First-principles data

At the DFT-LDA level, the (101̄1) face of HfMgO₃ (R3̄) (4.4 Å thick) shows an E_vac − E_CBM of 1.91 eV.
At the HISS level, a (101)-oriented film of CrW₂ (approximately 12 Å thick, {310} in cubic notation, with molybdenum replacing the outermost tungsten) shows a calculated energy gap of 0.00 eV.
According to hybrid DFT (HSE06), La₃As₂S (P3̄m1) has a near-Fermi-level density of states (DOS, window half-width ≈ 0.2 eV) of 0.270 states/eV per atom.
At the DFT-LDA level, Zn₁₅AlCd₈S₂₄ (P3m1) (remark: doubtful) shows a largest atomic spin magnetic moment of 0.000 μB.
According to r²SCAN+D3(BJ), a neutral molybdenum monovacancy (site 2 of 3) in Re₂Mo₃S₁₀ (Cm) (periodic cell with 30 atoms) has a mean outward displacement of first-shell atoms from the defect site of 0.002 Å and a maximum change in position of a host atom of 0.159 Å.
At the CAM-B3LYP level, tellurium-site bromine (site 6 of 7) in VMo₃SeTe₇ (P3m1) (site fraction 1/21) shows a net spin magnetisation per cell of 2 μB and a largest atomic spin magnetic moment of 1.120 μB.
At the DFT-LDA level, Cd substituting for Ga in La3Ni4Ga2 (C2/m) (1 in 6) shows a near-Fermi-level density of states (DOS, window half-width ≈ 0.4 eV) of 0.796 states/eV per atom.
At the DFT (r2SCAN) level, NiBaSi (Cmce) shows a V/N of 24.3 A^3/atom.